Calculated properties

With DFT (LDA), we obtain for In2TeSe [R3m] a bulk modulus B0 of 28 GPa.